{"compound": "gallium niobium nitride (Ga3Nb3N8)", "space_group": "Pm, monoclinic", "system": "(100) plane strained biaxially by -2%", "method": "PBE", "calculated energy band gap [eV]": 1.43}
{"compound": "hafnium ruthenium boride (HfRuB)", "space_group": "P-62m, hexagonal", "method": "optB88-vdW", "mean density of states in a window of roughly ±0.2 eV centred on E_F [states/eV per atom]": 0.262}
{"compound": "thorium germanide (Th3Ge2)", "space_group": "P4/mbm, tetragonal", "system": "(001) plane strained biaxially by -1.5%", "method": "r2SCAN", "remark": "without LO-TO splitting", "highest Γ-point phonon frequency [1/cm]": 188}
{"compound": "vanadium manganese silicide (V2MnSi)", "space_group": "Fm-3m, cubic", "method": "LDA", "magnetic moment per atom [μB per atom]": 0.06}
{"compound": "FeMn2CGa", "space_group": "P4/mmm, tetragonal", "method": "PBEsol", "magnetic moment per atom [μB per atom]": 0.73}
{"compound": "calcium zinc oxide (CaZn3O4)", "space_group": "Amm2, orthorhombic", "system": "(010) plane strained biaxially by +2%", "method": "rigid-ion Morse (force field)", "ΔE vs. the undeformed cell [meV/atom]": 6.006, "average in-plane stress (tensile positive) [GPa]": 3.448}
{"compound": "In3Ga2AsN6", "space_group": "P3m1, trigonal", "method": "PET-OMAD-S (machine-learned potential)", "lowest optical-branch frequency at the BZ center (negative for an imaginary mode) [1/cm]": 47.23}
{"compound": "Tl3Al", "space_group": "P-6m2", "system": "at 2 GPa", "method": "PBE", "volumetric change [%]": -5.653}
{"compound": "RuPI", "space_group": "P-6m2, hexagonal", "method": "optB88-vdW", "formation enthalpy [eV per atom]": 0.11}
{"compound": "intermetallic AgCuAl2", "space_group": "Pmm2, orthorhombic", "method": "PET-MAD-S 1.6 (machine-learned potential)", "bulk modulus [GPa]": 99}
{"compound": "WVSeTe3", "space_group": "P3m1, trigonal", "method": "rev-vdW-DF2", "density ρ [g/cm^3]": 8.031, "mean nearest-neighbour (NN) spacing [Å]": 2.656, "cell length a [Å]": 3.487, "lattice constant c [Å]": 13.67, "mean bond length between the W site and its 6 nearest neighbours [Å]": 2.656}
{"compound": "scandium aluminum bismuth oxide (Sc2AlBiO6)", "space_group": "R3, rhombohedral", "system": "R3 ordering, 88% unlike pairs", "method": "MACE-MPA-0+D3(BJ) (machine-learned potential)", "mean atomic volume [Å³ per atom]": 11.9}
{"compound": "CuAu-ordered InGaP2", "method": "GFN1-xTB (tight binding)", "Voigt–Reuss–Hill shear modulus [GPa]": 32.94, "modulus of elasticity (Hill average) [GPa]": 85.77, "elastic modulus C11 [GPa]": 122.8, "elastic modulus C12 [GPa]": 36.37, "elastic modulus C13 [GPa]": 57.21, "elastic modulus C33 [GPa]": 102.8}
{"compound": "SnGeSi4N8", "space_group": "Pm, monoclinic", "system": "uniaxially strained by +1.2% along [100]", "method": "PBE", "mean atomic volume [Å³ per atom]": 12.0}
{"compound": "beta-Y2Si2O7", "space_group": "C2/m", "system": "+1.5% biaxial strain in the (100) plane, other dimensions held", "method": "PET-OMat-S (machine-learned potential)", "ΔE vs. the undeformed cell [meV/atom]": 5.322, "average in-plane stress (tensile positive) [GPa]": 4.147}
{"compound": "FeCoPtNi", "space_group": "Pmmm", "method": "PET-OMat-S (machine-learned potential)", "bulk modulus [GPa]": 179}